When gaseous BrNO (name: nitrosyl bromide) is calculated with binary-encounter-Bethe (BEB) theory on G0W0 levels//ωB97X-D3(BJ) (remark: this method missed its lab check), the peak total electron-impact ionization cross section is 7.43 Å². We ran binary-encounter-Bethe (BEB) theory on G0W0 levels//ωB97X-D3(BJ) on gaseous HNCO (name: isocyanic acid) (remark: this method missed its lab check) and found that its peak total electron-impact ionization cross section is 5.02 Å². When gaseous Bi(SiH3)2 (name: bis(silyl)bismuth) is calculated with binary-encounter-Bethe (BEB) theory on G0W0 levels//ωB97X-D3(BJ) (remark: this method missed its lab check), the peak total electron-impact ionization cross section is 15.4 Å². We ran binary-encounter-Bethe (BEB) theory on G0W0 levels//ωB97X-D3(BJ) on gaseous ZrH2F (name: fluorodihydridozirconium) (remark: not checked against measurements) and found that its peak total electron-impact ionization cross section is 7.26 Å² and its electron energy at the peak of the ionization cross section is 72 eV. When gaseous GeHF3 (name: trifluorogermane) is calculated with binary-encounter-Bethe (BEB) theory on G0W0 levels//ωB97X-D3(BJ) (remark: this method missed its lab check), the peak total electron-impact ionization cross section is 6.38 Å². We ran binary-encounter-Bethe (BEB) theory on G0W0 levels//ωB97X-D3(BJ) on gaseous Ni(CO)3(OH2) (name: aquatricarbonylnickel) (remark: not checked against measurements) and found that its peak total electron-impact ionization cross section is 16.2 Å² and its electron energy at the peak of the ionization cross section is 101 eV. When gaseous Zr(vinyl)Cl3 (name: trichloro(vinyl)zirconium) is calculated with binary-encounter-Bethe (BEB) theory on G0W0 levels//ωB97X-D3(BJ) (remark: not checked against measurements), the peak total electron-impact ionization cross section is 19.5 Å² and the electron energy at the peak of the ionization cross section is 70 eV. When gaseous IrCp(CO)(PMe3) (name: carbonyl(cyclopentadienyl)(trimethylphosphine)iridium) is calculated with binary-encounter-Bethe (BEB) theory on G0W0 levels//ωB97X-D3(BJ) (remark: not checked against measurements), the peak total electron-impact ionization cross section is 37.4 Å² and the electron energy at the peak of the ionization cross section is 70 eV. We ran binary-encounter-Bethe (BEB) theory on Hartree-Fock orbitals with an ωB97M-V threshold on gaseous SeMe(SiH3) (name: methyl(silyl)selenium) (remark: this method missed its lab check) and found that its peak total electron-impact ionization cross section is 11.6 Å². We ran binary-encounter-Bethe (BEB) theory on G0W0 levels//ωB97X-D3(BJ) on gaseous TaCl3(OMe) (name: trichloro(methoxo)tantalum) (remark: not checked against measurements) and found that its peak total electron-impact ionization cross section is 19.7 Å² and its electron energy at the peak of the ionization cross section is 72 eV. When gaseous W(CO)5(CNMe) (name: pentacarbonyl(methyl isocyanide)tungsten) is calculated with binary-encounter-Bethe (BEB) theory on G0W0 levels//ωB97X-D3(BJ) (remark: not checked against measurements), the peak total electron-impact ionization cross section is 28.7 Å² and the electron energy at the peak of the ionization cross section is 82 eV. When gaseous Ge(NH2)3 (name: triamidogermanium) is calculated with binary-encounter-Bethe (BEB) theory on Hartree-Fock orbitals with an ωB97M-V threshold (remark: this method missed its lab check), the peak total electron-impact ionization cross section is 11.0 Å². We ran binary-encounter-Bethe (BEB) theory on G0W0 levels//ωB97X-D3(BJ) on gaseous AlMe2(hmds) (name: (bis(trimethylsilyl)amido)dimethylaluminium) (remark: this method missed its lab check) and found that its peak total electron-impact ionization cross section is 38.1 Å². We ran binary-encounter-Bethe (BEB) theory on Hartree-Fock orbitals with an ωB97M-V threshold on gaseous GeF(NH2)3 (name: triaminofluorogermane) (remark: this method missed its lab check) and found that its peak total electron-impact ionization cross section is 11.4 Å². We ran binary-encounter-Bethe (BEB) theory on G0W0 levels//ωB97X-D3(BJ) on gaseous SbH2(OtBu) (name: (tert-butoxo)dihydridoantimony) (remark: this method missed its lab check) and found that its peak total electron-impact ionization cross section is 18.8 Å². When gaseous BBrI2 (name: bromodiiodoborane) is calculated with binary-encounter-Bethe (BEB) theory on G0W0 levels//ωB97X-D3(BJ) (remark: this method missed its lab check), the peak total electron-impact ionization cross section is 17.0 Å². We ran binary-encounter-Bethe (BEB) theory on G0W0 levels//ωB97X-D3(BJ) on gaseous GaCl(OMe) (name: chloro(methoxo)gallium) (remark: this method missed its lab check) and found that its peak total electron-impact ionization cross section is 11.2 Å². We ran binary-encounter-Bethe (BEB) theory on Hartree-Fock orbitals with an ωB97M-V threshold on gaseous Cu(acac)(C2Me2) (name: (acetylacetonato)(2-butyne)copper) (remark: not checked against measurements) and found that its peak total electron-impact ionization cross section is 24.9 Å² and its electron energy at the peak of the ionization cross section is 89 eV. We ran binary-encounter-Bethe (BEB) theory on G0W0 levels//ωB97X-D3(BJ) on gaseous NbCl4(OSiMe3) (name: tetrachloro(trimethylsiloxo)niobium) (remark: not checked against measurements) and found that its peak total electron-impact ionization cross section is 32.3 Å² and its electron energy at the peak of the ionization cross section is 71 eV. We ran binary-encounter-Bethe (BEB) theory on G0W0 levels//ωB97X-D3(BJ) on gaseous GaCl(PH3) (name: chloro(phosphine)gallium) (remark: this method missed its lab check) and found that its peak total electron-impact ionization cross section is 12.4 Å². We ran binary-encounter-Bethe (BEB) theory on G0W0 levels//ωB97X-D3(BJ) on gaseous HfMe2 (name: dimethylhafnium) (remark: not checked against measurements; the spin-orbit correction may lower a closed shell slightly too much) and found that its peak total electron-impact ionization cross section is 13.4 Å² and its electron energy at the peak of the ionization cross section is 60 eV. We ran binary-encounter-Bethe (BEB) theory on G0W0 levels//ωB97X-D3(BJ) on gaseous Rh(acac)(C2H4)2 (name: (acetylacetonato)bis(ethylene)rhodium) (remark: not checked against measurements) and found that its peak total electron-impact ionization cross section is 35.7 Å² and its electron energy at the peak of the ionization cross section is 75 eV. When gaseous AlMe(OEt) (name: ethoxo(methyl)aluminium) is calculated with binary-encounter-Bethe (BEB) theory on G0W0 levels//ωB97X-D3(BJ) (remark: this method missed its lab check), the peak total electron-impact ionization cross section is 14.4 Å². We ran binary-encounter-Bethe (BEB) theory on G0W0 levels//ωB97X-D3(BJ) on gaseous CCl2I (name: dichloroiodomethyl radical) (remark: this method missed its lab check) and found that its peak total electron-impact ionization cross section is 14.0 Å².